Calculated properties

[r2SCAN+SOC] Pt4Au (I4/m), (110) surface, 13.3 Å film: calculated band gap = 0.0 eV
[HSE06] orthorhombic Ca2Cu4PtGe3 (C222), Al-for-Ge substitution (AlGe) (4-fold site), 1 in 9: density of states within about 0.4 eV of the Fermi level = 0.314 states/eV per atom
[LDA] monoclinic Sc4SbTeSe2 (P2/m): density of states within about 0.4 eV of the Fermi level = 0.497 states/eV per atom
[r2SCAN+SOC] tetragonal NbVMo6 (P4/mmm), Ta-for-Nb substitution (Ta_Nb), 1 in 4: density of states within about 0.4 eV of the Fermi level = 0.511 states/eV per atom
[r2SCAN] monoclinic PbGe2Br6 (C2/m), sheet, 2 layers: hole mass (harmonic mean over directions) = 1.688 m_e
[HSE06] PdAg4Zn5 (P4/mmm), (101) surface, 12.1 Å film: work function = 4.1 eV
[HSE06+D3(BJ)] trigonal Ac2SiBr2 (P-3m1): calculated band gap = 0.9 eV
[PET-OMat-S (machine-learned potential)] cubic IrRhZnGa (F-43m): bulk modulus = 196 GPa
[HSE06] orthorhombic Cd3ZnTe4 (Pmc21), (010) surface, 15.6 Å film: calculated smallest direct gap = 1.968 eV
[PBEsol] InGa2N2As (P3m1): elastic Debye temperature = 336.5 K
[HSE06] LaRu (P63/mmc), (11-20) surface, 4.9 Å film: density of states within about 0.2 eV of the Fermi level = 0.599 states/eV per atom
[mBEEF] trigonal HfSnPtS6 (P3m1), neutral Pt on the Sn site (PtSn), 36-atom cell, from the pure elements (remark: doubtful: it includes the strain energy of another functional's geometry): formation energy = -0.3 eV
[r2SCAN] tetragonal Rb2K2Mg4Bi3Sb (I4mm): formation energy = -0.6 eV/atom
[HSE12] Y3AsS2 (P-3m1): calculated band gap = 0.0 eV
[r2SCAN] tetragonal silver gallium telluride (AgGaTe2) (I-42d), Li-for-Ag substitution (LiAg), 1 in 8: substitution energy = -1.6 eV
[PBEsol] orthorhombic MgCd5Ga2 (Amm2): density of states within about 0.4 eV of the Fermi level = 0.348 states/eV per atom
[r2SCAN] SrMnZrN3, (110) film, about 9 Å thick (on the ordered crystal's own axes), with Ba for the outermost Sr (remark: doubtful): ionization potential = 2.5 eV
[OFR2] Ga2Al2BAs5 (R3m), (11-20) surface, 7.8 Å film: calculated smallest direct gap = 1.237 eV
[r2SCAN+D3(BJ)-ATM] InNbO4 (P2/c), Re substituting for Nb, 1 in 4: net spin moment of the cell = 2 μB, largest spin moment on one atom = 1.010 μB
[PBEsol] orthorhombic Ba2CaNi3Sn3Ge6 (Fmm2): density of states within about 0.4 eV of the Fermi level = 0.395 states/eV per atom, energy of mixing from BaNiSnGe2 and CaNiSnGe2 in the I4mm structure = 3.988 meV/atom
[r2SCAN+rVV10] rhombohedral LaRuCo2 (R3m), (11-20) surface, 4.1 Å film: magnetic moment = 1.0 μB/atom
[MACE-MPA-0+D3(BJ) (machine-learned potential)] HfSn3S4Se4 (Cm), sheet, 1 layer: formation energy = -0.6 eV/atom
[PET-MAD-S 1.6 (machine-learned potential)] Cd2Hg2Zn3Te7 (Cm), neutral Te vacancy (site 5 of 7), 42-atom cell, from the pure elements: formation energy = 1.9 eV
[r2SCAN] Y4Zr2As5P (Cm): volume = 23 Å³/atom